crystal; theory; remark; result
substitutional defect Bi_W in an unsupported 2H-WSe2 sheet one monolayer thick; rev-vdW-DF2; not checked against measurements; formation energy when neutral (from solid Bi and bcc W) 4.81 eV
substitutional defect O_Te in an unsupported 2H-MoTe2 sheet one monolayer thick; rev-vdW-DF2; "a lower bound, as the guest's own compounds aren't counted; not checked against measurements"; "formation energy when neutral (Mo-rich, with O from O2 gas) -2.22 eV; formation energy when neutral (Te-rich, with O from O2 gas) -1.95 eV"
free-standing 2H-WS2 monolayer containing Mn_W beside V_S; HSE06 hybrid DFT; "a hybrid suits the metal reservoir poorly; a lower bound, as the guest's own compounds aren't counted; not checked against measurements"; "formation energy when neutral (W-rich, with Mn from α-Mn) 3.29 eV; formation energy when neutral (S-rich, with Mn from α-Mn) 1.92 eV"
chlorine-for-sulfur substitution paired with a neighbouring sulfur vacancy within the same sulfur sublayer of free-standing 1L 2H-MoS2; r²SCAN+rVV10; not checked against measurements; formation energy when neutral (from Cl2 gas and α-S) 3.42 eV
free-standing 2H-MoSe2 monolayer containing Hf_Mo beside V_Se; HSE06 hybrid DFT; "a lower bound, as the guest's own compounds aren't counted; not checked against measurements"; "formation energy when neutral (Mo-rich, with Hf from hcp Hf) 0.97 eV; formation energy when neutral (Se-rich, with Hf from hcp Hf) -0.18 eV"
Ni on Pt's site in free-standing monolayer 1T-PtSe2; HSE06 hybrid DFT; "a hybrid suits the metal reservoir poorly; not checked against measurements"; formation energy when neutral (from fcc Ni and fcc Pt) 0.91 eV
silver adatom on free-standing monolayer hexagonal BN; rev-vdW-DF2; not checked against measurements; formation energy when neutral (from fcc Ag) 2.57 eV